compound  symmetry  method  result
PbHS  #14  r²SCAN+rVV10  energy above the hull (EAH) 63 meV atom⁻¹; atomization energy per atom 3.22 eV/atom; density 5.61 g cm⁻³; formation energy per atom including spin-orbit coupling -0.315 eV/atom
Pr2Pt3Si5  #72  r2SCAN meta-GGA  elastic modulus c44 84.6 GPa; elastic modulus c55 65.8 GPa; elastic modulus c66 91.4 GPa
YCuZnP2  P3m1  r2SCAN meta-GGA  ab-plane hole mass 0.22 m0; c-axis hole effective mass 0.53 m0
TcTeS  F-43m  r2SCAN meta-GGA  V_zz(S) -8.29 ×10²¹ V/m²; electric field gradient asymmetry η at the sulfur nucleus 0.00; abs(C_Q) for S 13.9 MHz; highest ν_NQR(S) 6.96 MHz
In7Sn5Bi  #8  r2SCAN meta-GGA  ΔE_f 0.07 eV/atom
CdC5ONH5Cl2  #15  r²SCAN+rVV10  hole effective mass at 7 degrees from the direction perpendicular to the bc plane 1.6 m0; b-axis hole mass m_h,b 17 m0; hole effective mass at 7° from the c axis 25 m0
Pa2Co4GaP3  #115  HSE06 hybrid DFT  theoretical bandgap energy 0.00 eV
Cs6TlAs3  #11  r²SCAN+rVV10  average Bader volume of Cs 37.9 Å3; average Bader volume of Tl 31.4 Å3; average Bader volume of As 45.1 Å3